DFT results

Ge2 Mg1 Th1 (space group No. 139)
functional: r²SCAN
6d-projected electron count per Th site in the occupied bands: 2.8
normalized first moment of the occupied Th 6d projected density of states about EF: -2.76 eV
5f-projected electron count per Th site in the occupied bands: 0.5
normalized first moment of the occupied Th 5f projected density of states about EF: -1.45 eV
4s-projected electron count per Ge site in the occupied bands: 1.4
normalized first moment of the occupied Ge 4s projected density of states about EF: -8.22 eV